Calculated properties

HSE06 ΔSCF on r²SCAN geometries predicts that an In atom (with a share of the trapped electrons; neighbours O at 2.17, 2.17, 2.18 and 2.40 Å; nearest metal Zn at 2.75 Å; 1.66 Å from the defect) at an O vacancy (charge 0; the missing O was bonded to 2 In and 2 Zn; nearest metals In at 1.7 Å, Zn at 2.1 Å, In at 2.2 Å, Zn at 2.6 Å and Ga at 3.2 Å) in non-crystalline In–Ga–Zn oxide with [In]:[Ga]:[Zn] = 3:1:1 (remark: not checked against measurements; a learned potential made the glass) has an In 3d core-level binding energy shift relative to the In average in the defect-free film of -0.32 eV.